First-principles data

Task: estimate the ωB97M-V/SMD//B3LYP-D4 result for the intermediate in the aqueous cleavage of the Sc-O bond of Sc(OH)F(H2O)-OSc(OH)2(H2O) (a cluster model of Sc2O3) by HF with H3O⁺ (3 further explicit waters, etchant at 1 mol/L, its parts already together, a path on which the metal first binds the new group; at this point: with the bond whole and a new group other than water on the metal).
Answer: Wiberg index of the scissile Sc–O bond to the leaving group 0.39, partial charge on the central Sc from IAO population analysis 1.44 e and charge of the departing O atom in the intrinsic atomic orbital basis -0.83 e